Simulation summary

Q: What does DFT-LDA give for hexagonal IrNi₃SiGe in P-6m2?
A: The calculated band gap Eg is 0.00 eV.

Q: What does BEEF-vdW give for tetragonal Zr₅TaSi₄ in P4/m (+2.4% biaxial strain parallel to (001), zero out-of-plane strain)?
A: The calculated band gap Eg is 0.00 eV.

Q: What does HSEsol give for trigonal Sr₂CdZnO₂S₂ in P3m1 (using the Ba₂CdZnO₂S₂ cell parameters)?
A: The calculated band gap Eg is 2.76 eV.

Task: estimate the hybrid DFT (HSE06) result for tetragonal VMnPd₆ in P4/mmm.
Answer: calculated band gap Eg 0.00 eV

Q: What does DFT (PBEsol) give for trigonal Ta₃V₂Mo₄ in P-3m1?
A: The calculated band gap Eg is 0.00 eV.

Task: estimate the DD-RSH-CAM result for monoclinic CsNaI₂O₆ in Pm.
Answer: calculated band gap Eg 6.05 eV

Task: estimate the HSE12s result for tetragonal Ti₂WP₂ in P4/mbm.
Answer: calculated band gap Eg 0.00 eV

Task: estimate the MGGAC result for Ni8Zn5HgGe2 in Cmmm (+2.4% biaxial strain in the (001) plane).
Answer: calculated band gap Eg 0.00 eV

Q: What does hybrid DFT (HSE06) give for orthorhombic Al₂BAs₃ in Imm2?
A: The calculated band gap Eg is 1.41 eV.

Task: estimate the r²SCAN+rVV10 result for trigonal TaW₃Se₅Te₃ in P3m1.
Answer: calculated band gap Eg 0.00 eV

Task: estimate the BLYP+U result for rhombohedral NaCdF₃ in R3c.
Answer: calculated band gap Eg 3.44 eV

Task: estimate the hybrid DFT (HSE06) result for tetragonal Ru₄IrCoSi₂ in P-4m2 (using the Fe₄IrCoSi₂ cell parameters).
Answer: calculated band gap Eg 0.00 eV

Task: estimate the GW (G₀W₀@HSE06) result for tetragonal LiIn₃Sb₂Te₂ in P-4m2.
Answer: calculated band gap Eg 1.15 eV

Task: estimate the rVV10 result for tetragonal In₂AsP in P4/mmm (applied [001]–[110] shear of +2.25%).
Answer: calculated band gap Eg 0.00 eV

Task: estimate the rev-vdW-DF2 result for orthorhombic SnO in Cmce (at p = 4 GPa).
Answer: calculated band gap Eg 1.01 eV
Experimentally, SnO (P4/nmm) at ambient pressure has a band gap of 0.7 eV (indirect, optical absorption).

Q: What does r²SCAN0 give for monoclinic C₇H₅P in Pc?
A: The calculated band gap Eg is 4.63 eV.

Q: What does DFT (PBEsol) give for tetragonal HgZn₄S₅ in I-4?
A: The calculated band gap Eg is 1.40 eV.

Q: What does rev-vdW-DF2 give for monoclinic CdClI in C2/m?
A: The calculated band gap Eg is 2.30 eV.

Task: estimate the HSE06+D3(BJ) result for monoclinic Mo₃S₂Se₄ in Cm.
Answer: calculated band gap Eg 1.37 eV

Q: What does DFT-LDA give for monoclinic AlSbSe in P2₁/m (using the AlAsSe cell parameters)?
A: The calculated band gap Eg is 0.24 eV.

Task: estimate the DD-RSH-CAM result for tetragonal CdBe₂HgSe₄ in I-42m.
Answer: calculated band gap Eg 2.17 eV

Q: What does hybrid DFT (HSE06) give for K2PbGe2Te4 in C2/m?
A: The calculated band gap Eg is 1.07 eV.

Task: estimate the Hartree-Fock result for trigonal SrNiSO₆ in P312 (biaxial ε∥ = +1%, (0001) plane).
Answer: calculated band gap Eg 11.26 eV

Task: estimate the GW (G₀W₀@r²SCAN) result for cubic Ag₄HF₃ in Pm-3m.
Answer: calculated band gap Eg 1.84 eV